Simulation summary

crystal	space group	functional	result	measured
ZrNbGe	Pnma	r2SCAN meta-GGA	crystallographic density Dx 7.64 g/cm³; decomposition energy ΔEd (compound minus competing phases) 14 meV/atom; cohesion energy 6.10 eV atom⁻¹; DOS at the Fermi level 0.51 per eV per atom	-
KRhS2	R-3m	r2SCAN+rVV10	crystallographic density Dx 4.35 g/cm³; decomposition energy ΔEd (compound minus competing phases) -78 meV/atom; cohesion energy 4.18 eV atom⁻¹	-
BeWO4	F-43m	DFT (PBEsol)	crystallographic density Dx 3.57 g/cm³	-
ThZrIr2Sb2	R3m	r2SCAN+D4	crystallographic density Dx 11.37 g/cm³; decomposition energy ΔEd (compound minus competing phases) 24 meV/atom	-
La2GdGaO6	Cmc2_1	r2SCAN meta-GGA	crystallographic density Dx 6.58 g/cm³; decomposition energy ΔEd (compound minus competing phases) 8 meV/atom; cohesion energy 6.51 eV atom⁻¹	-
BaCaO2	Pnma	r2SCAN meta-GGA	crystallographic density Dx 4.94 g/cm³; decomposition energy ΔEd (compound minus competing phases) 59 meV/atom; cohesion energy 5.38 eV atom⁻¹	-
La2Be3Si	P6/mmm	r2SCAN meta-GGA	crystallographic density Dx 4.53 g/cm³; decomposition energy ΔEd (compound minus competing phases) 195 meV/atom; cohesion energy 4.17 eV atom⁻¹; DOS at the Fermi level 0.64 per eV per atom	-
Hf2ZrBe4H	Imm2	r2SCAN meta-GGA	crystallographic density Dx 7.75 g/cm³; cohesion energy 4.73 eV atom⁻¹; DOS at the Fermi level 0.536 per eV per atom	-
Pb3ErRhO6	R-3c	r2SCAN meta-GGA	crystallographic density Dx 10.11 g/cm³	-
Tl2CdO2Cl4	Cm	r2SCAN+rVV10	crystallographic density Dx 5.92 g/cm³; decomposition energy ΔEd (compound minus competing phases) 37 meV/atom; cohesion energy 2.92 eV atom⁻¹	-
CaNiGe	Pnma	r2SCAN meta-GGA	crystallographic density Dx 4.79 g/cm³; cohesion energy 4.11 eV atom⁻¹; DOS at the Fermi level 0.46 per eV per atom	-
Na3B7O12	I-43d	r2SCAN meta-GGA	crystallographic density Dx 2.67 g/cm³; decomposition energy ΔEd (compound minus competing phases) 8 meV/atom; cohesion energy 6.21 eV atom⁻¹	(Na2O)0.30(B2O3)0.70 (alloy, amorphous): density = 2.34 g/cm³ (annealed glass, batch composition, Archimedes in kerosene)
Pt2In3	P6_3/mmc	r2SCAN meta-GGA	crystallographic density Dx 11.37 g/cm³; decomposition energy ΔEd (compound minus competing phases) 66 meV/atom; cohesion energy 4.26 eV atom⁻¹; DOS at the Fermi level 0.48 per eV per atom	-
Hf2PS2	R-3m	r2SCAN meta-GGA	crystallographic density Dx 7.09 g/cm³; decomposition energy ΔEd (compound minus competing phases) 37 meV/atom; cohesion energy 6.02 eV atom⁻¹; DOS at the Fermi level 0.27 per eV per atom	-
SrHfO3 (strontium hafnate)	Pnma	r2SCAN meta-GGA	crystallographic density Dx 7.64 g/cm³; decomposition energy ΔEd (compound minus competing phases) -49 meV/atom; cohesion energy 6.99 eV atom⁻¹	density = 7.6 g/cm³ (orthorhombic perovskite)
La2As	I4/mmm	DFT (PBE)	crystallographic density Dx 6.74 g/cm³; decomposition energy ΔEd (compound minus competing phases) 61 meV/atom; cohesion energy 4.80 eV atom⁻¹; DOS at the Fermi level 1.36 per eV per atom	-
CoCuGa3	P-3m1	r2SCAN meta-GGA	crystallographic density Dx 7.89 g/cm³; decomposition energy ΔEd (compound minus competing phases) -17 meV/atom; cohesion energy 3.62 eV atom⁻¹; DOS at the Fermi level 0.27 per eV per atom	-
NaNbN2	I-42d	r2SCAN meta-GGA	crystallographic density Dx 3.83 g/cm³; cohesion energy 5.24 eV atom⁻¹	-
matlockite-type calcium chloride fluoride	-	r2SCAN meta-GGA	crystallographic density Dx 3.06 g/cm³; decomposition energy ΔEd (compound minus competing phases) -28 meV/atom; cohesion energy 4.94 eV atom⁻¹	-
Tl2Mg2Te3	R-3m	r2SCAN+rVV10	crystallographic density Dx 6.63 g/cm³; decomposition energy ΔEd (compound minus competing phases) 45 meV/atom; cohesion energy 2.95 eV atom⁻¹	-
SrErAl4	P6/mmm	r2SCAN meta-GGA	crystallographic density Dx 4.26 g/cm³; decomposition energy ΔEd (compound minus competing phases) 68 meV/atom; DOS at the Fermi level 0.49 per eV per atom	-
CrBe	P4/mmm	DFT (PBE)	crystallographic density Dx 5.10 g/cm³; decomposition energy ΔEd (compound minus competing phases) 215 meV/atom; cohesion energy 3.88 eV atom⁻¹; DOS at the Fermi level 0.57 per eV per atom	-
V4ZnGe2Si	I4/mcm	r2SCAN meta-GGA	crystallographic density Dx 6.65 g/cm³; decomposition energy ΔEd (compound minus competing phases) 34 meV/atom; cohesion energy 4.46 eV atom⁻¹; DOS at the Fermi level 0.43 per eV per atom	-
Li4SiTe2S2	Pnma	r2SCAN meta-GGA	crystallographic density Dx 3.07 g/cm³; decomposition energy ΔEd (compound minus competing phases) 21 meV/atom; cohesion energy 3.45 eV atom⁻¹	-
La2PdAg	Amm2	DFT (PBEsol)	crystallographic density Dx 7.86 g/cm³; DOS at the Fermi level 1.02 per eV per atom	-
HgCd2Cl6	C2/m	r2SCAN+D4	crystallographic density Dx 4.64 g/cm³; decomposition energy ΔEd (compound minus competing phases) 12 meV/atom	-
LaNi2Ga3	P6/mmm	r2SCAN meta-GGA	crystallographic density Dx 7.83 g/cm³; decomposition energy ΔEd (compound minus competing phases) 44 meV/atom; cohesion energy 4.19 eV atom⁻¹; DOS at the Fermi level 0.54 per eV per atom	-
Pd3TlH	Pm-3m	r2SCAN+rVV10	crystallographic density Dx 12.91 g/cm³; decomposition energy ΔEd (compound minus competing phases) -96 meV/atom; cohesion energy 3.91 eV atom⁻¹; DOS at the Fermi level 0.08 per eV per atom	-
BaAlSi	P6_3/mmc	r2SCAN+rVV10	crystallographic density Dx 3.87 g/cm³; decomposition energy ΔEd (compound minus competing phases) -40 meV/atom; cohesion energy 4.08 eV atom⁻¹; DOS at the Fermi level 0.45 per eV per atom	-
defect chalcopyrite mercury thiogallate	-	r2SCAN meta-GGA	crystallographic density Dx 4.85 g/cm³; decomposition energy ΔEd (compound minus competing phases) -28 meV/atom; cohesion energy 3.24 eV atom⁻¹	density = 5 g/cm³ (defect chalcopyrite)
CsCdPO4 (cesium cadmium phosphate)	P31c	r2SCAN+rVV10	crystallographic density Dx 4.53 g/cm³; cohesion energy 4.65 eV atom⁻¹	-
CsLiMoO4	I-4	r2SCAN meta-GGA	crystallographic density Dx 3.47 g/cm³; decomposition energy ΔEd (compound minus competing phases) -22 meV/atom; cohesion energy 5.08 eV atom⁻¹	-